Computed values

compound  case  theory  remark  result
a-SiO<sub>2</sub> with a surface OH coverage of 4.1 per nm²  reaction O-[C3H9Si]* + MoO2Cl2 → O-MoOCl2(O[C3H9Si])* at a full inhibitor layer of (diethylamino)trimethylsilane (bound by SiMe3(NEt2) + H* → SiC3H9* + C4H11N; 2.8 per nm²), 1.45 nm² supercell  ωB97M-V//r2SCAN+rVV10  not checked against measurements; one patch of a glass that a learned potential made; the slab has a lower form  transition-state energy (relative to the separated reactants) 0.84 eV; activation barrier (from the adsorbed state) 1.36 eV; reaction energy (from the separated reactants to the adsorbed products) -0.24 eV
clean Ru(0001)  reaction [C2H2O2]H* + RuO4 → [C2H2O2]ORuO2(OH)* at a full inhibitor layer of acetic acid (bound by AcOH → C2H3O2* + ½ H2; 7.6 per nm²), 1.57 nm² supercell  r2SCAN+rVV10  not checked against measurements; from a constrained structure, not a true saddle  transition-state energy (relative to the separated reactants) 0.18 eV
a-Si<sub>3</sub>N<sub>4</sub> with 4.3 NH<sub>2</sub>/nm² and 4.3 NH/nm²  reaction N-H* + WCl5 → N-WCl4* + HCl at a full inhibitor layer of acetic acid (bound by AcOH + NH2* → C2H3O2* + NH3; 4.3 per nm²), 1.16 nm² supercell  r2SCAN+rVV10  not checked against measurements; its edge-sharing tetrahedra may be unusually reactive; one patch of a glass that a learned potential made; the slab has a lower form  transition-state energy (relative to the separated reactants) 0.66 eV; activation barrier (from the adsorbed state) 1.69 eV; shift of the transition-state energy by the inhibitor (inhibited less uninhibited surface, each at its best site) 2.10 eV; reaction energy (from the separated reactants to the adsorbed products) -0.72 eV; reaction energy (from the separated reactants to the separated products) -0.16 eV
bare W(110)  reaction MoOF4 → MoOF3* + F*, 1.13 nm² cell  optB88-vdW//r2SCAN+rVV10  r2SCAN+rVV10 missed its lab check on barriers; a lower path may exist; other bonds change too  transition-state energy (relative to the separated reactants) -3.55 eV
a-Al<sub>2</sub>O<sub>3</sub> with a surface OH coverage of 7.2 per nm²  reaction O-H* + HfCl4 → O-HfCl3* + HCl at a full inhibitor layer of aniline (bound by aniline + OH* → C6H6N* + H2O; 4.5 per nm²), 1.11 nm² supercell  r2SCAN+rVV10  not checked against measurements; from a constrained structure, not a true saddle; one patch of a glass that a learned potential made; other bonds change too; the slab has a lower form  transition-state energy (relative to the separated reactants) 4.71 eV; activation barrier (from the adsorbed state) 5.04 eV; shift of the transition-state energy by the inhibitor (inhibited less uninhibited surface, each at its best site) 6.40 eV
a-HfO<sub>2</sub> with a surface OH coverage of 6.7 per nm²  reaction O-H* + HfCl4 → O-HfCl3* + HCl at a full inhibitor layer of CF3COOH (bound by CF3COOH + OH* → C2O2F3* + H2O; 4.2 per nm²), less one molecule per cell,, 1.19 nm² supercell  r2SCAN+rVV10  not checked against measurements; from a constrained structure, not a true saddle; one patch of a glass that a learned potential made; the products lie above the transition state  transition-state energy (relative to the separated reactants) -0.10 eV; shift of the transition-state energy by the inhibitor (inhibited less uninhibited surface, each at its best site) 1.54 eV